With r²SCAN+rVV10, we obtain for the reaction O-H* + ZnEt2 → O-ZnEt* + C2H6 (ZnEt2 = diethylzinc) on amorphous Al2O3 with 7.2 OH per nm² (1.11 nm² cell) (remark: one patch of a glass that a learned potential made; the slab has a lower form) a Zn-O distance of the bond formed in the reaction, in the product geometry of 1.96 Å.
Calculations on the reaction O-ZnEt* + OH → O-Zn(OH)* + Et (ligand's substitution by a radical; following O-H* + ZnEt2 → O-ZnEt* + C2H6; the grafted Zn is bonded to one O and one OH of the surface) on hexagonal wurtzite ZnO(0001) surface hydroxylated with 5.6 bridge-bonded OH per nm² (slab model with a 1.08 nm² lateral cell) with r²SCAN+rVV10 (remark: the polar slab has an unscreened field) yield a Zn–O distance for the bond formed in the reaction, in the product of 1.94 Å.